Q: What does r²SCAN+rVV10 give for an F atom (in C2F3O2; bonded to C, and to Y of the surface) of the adsorbed product of the step OH* + CF3COOH → O2CCF3* + H2O on OH-terminated bixbyite Y2O3(111) with a bridging OH density of 3.1 nm⁻² (coverage 0.52 per nm²) (remark: the product may have lower forms)?
A: The bond length F-C is 1.37 Å, the bond length F-Y (to the surface) is 2.63 Å and the height above the adsorbate-free surface's top heavy atom is 0.8 Å.

Task: estimate the r²SCAN+rVV10 result for an F atom (bonded to C, and to Zr of the surface) of intact adsorbed CHF3 on clean monoclinic ZrO2(-111) slab (coverage 0.75 per nm²).
Answer: bond length F-C 1.37 Å, bond length F-Zr (to the surface) 2.54 Å and height above the adsorbate-free surface's top heavy atom 1.3 Å

Task: estimate the r²SCAN+rVV10 result for an F atom (bonded to C) of intact adsorbed CF on 1 ML H(fcc)/Ru(0001) (coverage 0.99 per nm²) (remark: at best metastable, as a reacted form is lower; a bond of the surface opens).
Answer: bond length F-C 1.32 Å and height above the adsorbate-free surface's top heavy atom 2.7 Å

Task: estimate the r²SCAN+rVV10 result for an F atom (in C4F5; bonded to C; one of 4 alike) of reacted hexafluorobutadiene (split into C4F5 (on Hf and O) and F (on Hf)) on fluorinated monoclinic HfO2(001), with 7.6 bridging F per nm² (coverage 0.95 per nm²) (remark: one of several forms of this termination; the surface is metastable, as it has a lower form; other products may be lower).
Answer: bond length F-C 1.31 Å and height above the adsorbate-free surface's top heavy atom 3.5 Å